DFT results

According to ωB97M-V//r²SCAN+rVV10, the reaction GaCH3(g) → GaCH3* (adsorption of a growth species) on H-covered 2×2 GaN(0001) with adsorbed N adatoms (1.05 nm² cell) (remark: not checked against measurements; a bond of the slab itself opens) has an E_ad (< 0 for a bound adsorbate) of -2.39 eV.